Computed values

## MoPtNi2 in Pnma, Al substituting for Pt, 1 in 8
HSE12s results
density of states within about 0.4 eV of the Fermi level: 0.514 states/eV per atom

## Zn3LaMg2 in P6/mmm, no. 191
r2SCAN-L results
density of states within about 0.4 eV of the Fermi level: 0.445 states/eV per atom

## Sc3Sb2S in P-3m1, no. 164
mBEEF results
density of states within about 0.4 eV of the Fermi level: 0.351 states/eV per atom

## SnHf2MoS8 in C2/m, neutral Sn-on-Hf antisite, 24-atom cell
r2SCAN-L results
density of states within about 0.4 eV of the Fermi level: 0.380 states/eV per atom

## FeMnZrP2 in I-4m2, no. 119, Ti-for-Zr substitution, 1/5 substitution
r2SCAN+SOC results
density of states within about 0.4 eV of the Fermi level: 0.563 states/eV per atom

## TaV2W2Si10 in I4/mmm, Ge substituting for Si (next to 5 Si, 4 V and 1 W), 10% Ge
OFR2 results
density of states within about 0.4 eV of the Fermi level: 0.281 states/eV per atom

## Al5GaNi6 in Cmmm, no. 65, neutral Al monovacancy (site 2 of 3), 36-site supercell
optPBE-vdW results
density of states within about 0.4 eV of the Fermi level: 0.491 states/eV per atom

## Hf3B2 in P4/mbm
mBEEF results
density of states within about 0.4 eV of the Fermi level: 0.763 states/eV per atom

## Pd3Sn2S2 in I213, neutral Sn interstitial, 28-atom cell
HSE results
density of states within about 0.4 eV of the Fermi level: 0.285 states/eV per atom

## Cu2Ti in Fd-3m, no. 227
MVS results
density of states within about 0.4 eV of the Fermi level: 0.788 states/eV per atom
spin polarisation near the Fermi level: 16.94 %
largest spin moment on one atom: 1.241 μB

## ZrHf4S8Te2 in P3m1, no. 156, neutral Te monovacancy (next to 3 Zr), 45-site supercell
r²SCAN results
density of states within about 0.4 eV of the Fermi level: 0.275 states/eV per atom

## InCuPt2 in P4/mmm, no. 123
GGA-PBEsol results
density of states within about 0.4 eV of the Fermi level: 0.271 states/eV per atom
shear modulus (Hill average): 71.24 GPa
Young's modulus (Hill average): 190.9 GPa
elastic constant C11: 267.0 GPa
elastic constant C12: 161.6 GPa
elastic constant C13: 167.4 GPa

## Mo2GaC MAX phase in P63/mmc, Cd substituting for Ga, 1 in 8
HSE results
density of states within about 0.4 eV of the Fermi level: 0.422 states/eV per atom

## WSi in P4/nmm, no. 129, As-for-Si substitution, 1/16 substitution
GGA-PBEsol results
density of states within about 0.4 eV of the Fermi level: 0.288 states/eV per atom

## Cr2Ti2C3N in R-3m, no. 166, neutral Ti monovacancy, 32-site supercell
r2SCAN+rVV10 results
density of states within about 0.4 eV of the Fermi level: 0.368 states/eV per atom
spin polarisation near the Fermi level: 38.70 %
net spin moment of the cell: 12.03 μB
largest spin moment on one atom: 1.836 μB

## Pd2Nb in Immm, no. 71
OFR2 results
density of states within about 0.4 eV of the Fermi level: 0.635 states/eV per atom